First-principles data

Compound & Space group & Case & Theory & Remark & Result \\
\hline
SnPt2S2Se4 & Cm & - & rev-vdW-DF2 & - & formation enthalpy -0.4 eV per atom \\
TaNb4W5 & P4/mmm & - & HSE06 & - & N(E) within ~0.2 eV of E$_F$ 0.599 states/eV per atom \\
Cs$_2$I$_6$Nb & Fm$\bar{3}$m & (110) plane strained biaxially by +2.4% & LDA & doubtful: a missing or small moment may come from starting with too little spin, or none & N(E) within ~0.2 eV of E$_F$ 1.134 states/eV per atom \\
Mo$_3$Se$_3$Te$_5$V & P3m1 & - & rev-vdW-DF2 & - & N(E) within ~0.4 eV of E$_F$ 0.210 states/eV per atom; spin polarization near E$_F$ -17.91 %; maximum spin magnetic moment on a single atom 0.820 Bohr magnetons \\
ordered Sc$_{0.5}$Ga$_{0.5}$N & P3m1 & at 1.5 gigapascals & PBEsol & - & calculated minimum direct energy gap 2.308 eV \\
AsCu$_5$Mn & P4/mmm & at 5 gigapascals & PET-OMat-S (machine-learned potential) & - & volume 13 Å^3/atom \\
CuHg$_6$ & R$\bar{3}$m & - & PBEsol & without LO-TO splitting & highest-frequency Γ mode without LO–TO splitting 129 cm^-1 \\
HfO$_6$TaV$_2$ & R3 & - & WC & not the ground state & N(E) within ~0.2 eV of E$_F$ 0.446 states/eV per atom; spin polarization near E$_F$ 8.18 %; maximum spin magnetic moment on a single atom 2.120 Bohr magnetons \\
Bi$_3$Li$_4$SbSr$_4$ & I4mm & - & PBEsol & - & volume 28 Å^3/atom \\
FeCoAl2 & I41/amd & - & MACE-MPA-0 (machine-learned potential) & - & G$_H$ 115.9 GPa; isotropic Young's modulus in the Voigt–Reuss–Hill (VRH) scheme 284.5 GPa; highest Γ-point phonon frequency of the simulation cell 367.1 cm^-1; ΔE relative to the P4/mmm ordered structure (33% unlike pairs) -3.568 meV per atom; ν (Hill average) 0.227; longitudinal sound speed in the polycrystalline material 7.368 km s⁻¹ \\
AgScSrTe$_3$ & C2/m & - & r²SCAN & - & formation enthalpy -1.3 eV per atom \\
NaPoRb & P4/nmm & - & mBEEF & doubtful & hole conductivity effective mass (directional harmonic mean) 1.083 m₀ \\
PSnTe$_2$Y$_4$ & Imma & - & PBEsol & - & K$_0$ 69 GPa \\
Se$_5$Te$_3$VW$_3$ & P3m1 & - & optB88-vdW & - & net magnetization 0.1 μ_B/atom \\
Ag2CuSn2 & I4mm & - & r²SCAN+rVV10 & - & formation enthalpy 0.1 eV per atom \\
BiC$_3$LuN$_6$ & R3 & - & PBEsol & - & hole conductivity effective mass (directional harmonic mean) 1.524 m₀ \\